Simulation summary

GeSe in the amorphous state, reaction Ge-Se + CH3OH → Ge-OCH3 + H-Se of one molecule with one Ge-Se bond, at one 2.4 Å bond picked as typical, with the attacked Ge bonded to 2 Se and 2 Ge, and the leaving Se to 2 Ge at an angle of 96° to the bond, in the product
functional: r2SCAN+rVV10
remark: a learned potential made the glass; the search may have missed a lower form
distance between the attacked Ge and the leaving Se: 3.18 angstrom
Ge–O_mol distance at the attacked Ge: 1.83 angstrom
O–H distance (O from the molecule, H the transferred atom): 4.85 angstrom
Se···H distance (leaving atom to transferred atom): 1.48 angstrom